formula  space group  case  functional  remark  result
gaseous GeMe3(OtBu)  -  name: (tert-butoxy)trimethylgermane  G0W0@ωB97X-D3(BJ)//ωB97X-D3(BJ)  -  binding energy of occupied level 7 (counted from the highest, with levels of like energy grouped) 13.7 eV; binding energy of occupied level 8 (counted from the highest, with levels of like energy grouped) 14.0 eV; binding energy of occupied level 9 (counted from the highest, with levels of like energy grouped) 14.4 eV; binding energy of occupied level 10 (counted from the highest, with levels of like energy grouped) 15.1 eV; binding energy of occupied level 11 (counted from the highest, with levels of like energy grouped) 15.4 eV; binding energy of occupied level 12 (counted from the highest, with levels of like energy grouped) 16.5 eV
bare Ag(111) substrate  -  ordered monolayer of the phosphonic acid C12H24F3O3P (R-PO(OH)2 → RPO3H* + ½ H2, R = 12,12,12-trifluorododecyl)  BEEF-vdW on rev-vdW-DF2 geometries  not checked against measurements; a small difference, which magnifies errors  reaction energy per added molecule (on going from 3.47 to 3.97 per nm², negative if favourable) -1.4 eV; reaction energy per added molecule (on going from 3.97 to 4.63 per nm², negative if favourable) 0.2 eV
diffusion of the pair of substitutional Mn and a vacancy on Ru sites along the Σ5 (310)[001] symmetric tilt grain boundary in CsCl-type RuAl  -  -  GGA-PBEsol  not checked against measurements  segregation energy from the same defect in bulk RuAl (negative if bound) -1.03 eV
reaction of the SiGe oxide model cluster Si(OH)3-OGe(OH)3 with H3PO4 and H3O⁺ in water that breaks the Si–O bond  -  associative mechanism, 3 additional explicit waters, preformed etchant complex at 1 mol/L  LC-ωPBE-D3(BJ)/SMD//B3LYP-D4  this method missed its lab check; the change with temperature is unreliable  log10 of the Eyring rate per bond in s⁻¹ (80 °C, 1 mol/L of preassociated etchant) 2.6; log10 of the Eyring rate per bond in s⁻¹ (160 °C, 1 mol/L of preassociated etchant) 2.3
Pca2₁ HfO2 with 12.5% La on cation sites, compensated by vacancies on 3.12% of O sites  -  (001) film, +2% biaxial strain, Hf28La4O62 SQS cell, single domain, axis 1 = long axis, axis 3 ∥ P (fluorite reference)  DFT-LDA  not checked against measurements; the polar phase is strongly distorted  piezoelectric constant d33,f of a clamped film (along its normal) -3.92 pm/V
reaction Rh(MeCp)(chd)* → Rh(cyclo[C(CH2)CHCHCHCH])(chd)* + H* on Rh(211) precovered with 11.2 H per nm²  -  1.78 nm² cell, chd: 1,3-cyclohexadiene  harmonic transition-state theory on optB88-vdW//rev-vdW-DF2  the same calculation in rev-vdW-DF2 missed its lab check on clean surfaces' barriers; the saddle has no imaginary mode on a rigid slab; may be too fast, as any rise to the separated fragments isn't counted  log10 of the reaction probability per collision from the gas (300 °C, if the layer doesn't block it) 0.0
InGaZnO4 quenched into the amorphous state at 270 K ps⁻¹  -  O atom (neighbours Ga at 1.82 Å (which has 4 O), Ga at 1.88 Å (4 O), In at 2.28 Å (6 O); 2.59 Å from the defect) at an O vacancy (charge 0; the missing O was bonded to 2 In and 1 Ga; nearest metals In at 1.7 Å, In at 2.1 Å, Ga at 2.4 Å, Ga at 3.1 Å and Ga at 3.4 Å), broadened by 1 eV, energy scale aligned to the experimental peak of ZnO  r²SCAN with a full core hole  not checked against measurements; a learned potential made the glass; the structure isn't a minimum in HSE06  peak cross-section of the O K-edge absorption (1st of 3 peaks) 1.38 Mb; peak cross-section of the O K-edge absorption (2nd of 3 peaks) 0.64 Mb; peak cross-section of the O K-edge absorption (3rd of 3 peaks) 0.35 Mb
beta-gallium oxide  -  calcium incorporated on the gallium sublattice, charge +1, spin 1, on the Ga site with 6 O at a mean 2.00 Å, about C1 symmetry, nucleus: Ga with 4 O at 1.81 to 1.91 Å, 1.91 Å from the atom with the most spin  HSE06 hybrid DFT  the isotropic part lacks core polarization  isotropic ⁶⁹Ga hyperfine coupling a -36.6 MHz; axial ⁶⁹Ga hyperfine coupling b (A∥ = a + 2b) 0.95 MHz
amorphous In-Zn-O with In:Zn = 1:2  -  In atom (bonded to 5 O; 2.68 Å from the defect) (the lower in coupling of 2 such) at interstitial H (charge -1; as a hydroxyl; nearest metals Zn at 2.5 Å, Zn at 2.6 Å, Zn at 2.6 Å, In at 2.7 Å and In at 2.7 Å)  LAK on r²SCAN geometries  such values missed their lab check, which had only other elements; a learned potential made the glass; it may ionize in a larger cell; metals trap two of the electrons, and in HSE06 such forms are almost never as stable as charge +1; includes a lasting rearrangement of the glass  quadrupole coupling C_Q of ¹¹⁵In 243 MHz
amorphous SiO2 surface with a coverage of 4.1 OH/nm²  -  etch step (*O)SiF3 + HCl(g) + NH3(g) → *OH + NH3(g) + SiClF3(g) (HCl breaking the last Si-O back bond, with NH3 as the proton's relay; once the site has reacted with 2 HF), reaction site: Si, initial bonds to F: 1.56, 1.57 and 1.57 Å, to O: 1.60 Å, bond broken: 1.60 Å, cell area: 1.45 nm²  HSE06-D3(BJ)//r²SCAN+rVV10 with a CCSD(T) cluster correction  r2SCAN+rVV10 missed its lab check on barriers; a barrierless path may exist; a higher saddle may lie on the way; a proton is already shared or passed in the adsorbed state; one patch of a glass that a learned potential made; one site of one small amorphous model; the saddle covers only a later part of the step; the surface is metastable, as it has a lower form  activation barrier (from the adsorbed state) 1.33 eV; overall barrier (largest rise from any state to a later one, desorption included) 1.97 eV
hexagonal GaN (gallium nitride)  #186  Be_i at the core of the mixed threading dislocation with b = 1/3⟨11-23⟩, b = 1/3⟨11-23⟩, line direction [0001], slip plane (1-100), lowest-energy core found, one defect every 10.4 Å along the line  dielectric-dependent r²SCAN hybrid on r²SCAN geometries  the same calculation in r2SCAN missed its lab check in Si; may not be converged with the cell's size  binding energy to the dislocation (positive if they attract, charge +2) 3.90 eV
Ge-H bond oxidation by H2O2 in water (SiGe cluster model GeH(SiH3)F-H)  -  3 additional H2O treated explicitly, etchant at 1 mol dm⁻³, oxidation in one elementary step as an alternative to the lowest route found  ωB97M-V/C-PCM//B3LYP-D4  this method missed its lab check; probably too high, as this functional overestimates saddles with a long O-O bond; ωB97M-V's barriers for Ge and SiGe are far above those from measured etch rates  Gibbs energy barrier at 25 °C (largest rise from the reactants or any minimum reached first) 149.1 kJ/mol
[Pb(H3SiO4)2(H2O)2] in aqueous solution  -  distorted seesaw, singlet, ligand bound by 2 O, protonated at O ×6; ligand, in any protonation state: silicate  B3LYP-D4/C-PCM with no outer waters  -  O-H bond length of the most positive H 0.970 Å; zero-point energy 377.8 kJ/mol; coordination number of Pb 4
MoF6 on hydroxyl-covered wurtzite ZnO (10-10) with μ1-OH, bridging OH and H2O densities of 3.0, 3.0 and 3.0 nm⁻², respectively  -  coverage 0.75 per nm², reacted: MoOF6 (with O from the surface, on Zn)  HSE06-D3//r²SCAN+rVV10  not checked against measurements; other products may be lower  reactive adsorption energy from the gas (negative if exothermic) -2.29 eV
Au(100) surface carrying 17.8 adsorbed hydrogen atoms per nm², with no termination before adsorption  -  surface unit cell of 1.34 nm²  r²SCAN+rVV10  a rebuilt layer, which a real surface needn't reach  mean Bader charge (added H bonded to 2 Au) -0.06 e; mean H-Au bond length (added H bonded to 2 Au) 1.751 Å
CF2 on Ge(100)-(2×1) bearing a SH–H pair on every dimer in the same-side (non-alternating) arrangement along the row  -  coverage 0.78 per nm², reacted: CHF2 (with H from the surface, on Ge)  RPBE-D3//r²SCAN+rVV10  not checked against measurements; other products may be lower  reactive adsorption energy from the gas (negative if exothermic) -2.47 eV